HSE03 gives a nanosheet of AsSbSe2Te (bilayer, one layer rotated by 180°, Se directly above Se) (remark: doubtful) a conduction band minimum below the vacuum level of 4.75 eV.
DFT (PBE) predicts that a nanosheet of ScInSTe2 (remark: doubtful) has a conduction band minimum below the vacuum level of 4.61 eV.
PBE+D3(BJ) gives a nanosheet of GaTe (bilayer, one layer rotated by 180°, Te directly above Te) a conduction band minimum below the vacuum level of 3.88 eV.
r2SCAN+D3(BJ) gives a nanosheet of SnS2 (bilayer, one layer rotated by 180°, S directly above S) a conduction band minimum below the vacuum level of 5.28 eV.
DFT-LDA predicts that a sheet of BiSbSe2Te (two layers, turned 180°, Se over Se) has a conduction band minimum below the vacuum level of 4.84 eV.
PBE+D3(BJ) gives a nanosheet of WS2 a conduction band minimum below the vacuum level of 3.73 eV.
HSE06+D3(BJ) gives a nanosheet of BiSbSe3 (two monolayers in the same orientation, selenium above antimony) (remark: doubtful) a conduction band minimum below the vacuum level of 4.80 eV.
r2SCAN meta-GGA gives a nanosheet of ZrSeTe (untwisted bilayer, Te facing a hollow of the other layer) (remark: doubtful) a conduction band minimum below the vacuum level of 5.20 eV.
DFT-LDA predicts that a nanosheet of WSTe (remark: doubtful) has a conduction band minimum below the vacuum level of 3.33 eV.
PBE+D3(BJ) gives a nanosheet of ZrSSe (bilayer, one layer rotated by 180°, S directly above S) a conduction band minimum below the vacuum level of 5.22 eV.
HSE06 hybrid DFT predicts that a sheet of InTe (two layers, parallel, Te over a hollow) has a conduction band minimum below the vacuum level of 3.78 eV.
PBE+D3(BJ) gives a nanosheet of BiSbTe3 (2L, θ = 180°, Te atop Bi) (remark: doubtful) a conduction band minimum below the vacuum level of 4.37 eV.